{"formula": "O4SbY", "sg": "P2_1/c", "xc": "r2SCAN", "Vzz at the Y nucleus [×10²¹ V/m²]": 7.72, "η of the EFG at Y": 0.83, "Vzz at the Sb nucleus [×10²¹ V/m²]": 6.09, "η of the EFG at Sb": 0.40, "magnitude of the Sb quadrupole coupling constant [MHz]": 80.0, "highest Sb NQR frequency [MHz]": 23.3}
{"formula": "As4Co3Mn", "sg": "P2/m", "xc": "r2SCAN", "Vzz at the Mn nucleus [×10²¹ V/m²]": -4.81, "η of the EFG at Mn": 0.20, "magnitude of the Mn quadrupole coupling constant [MHz]": 38.3, "highest Mn NQR frequency [MHz]": 11.4}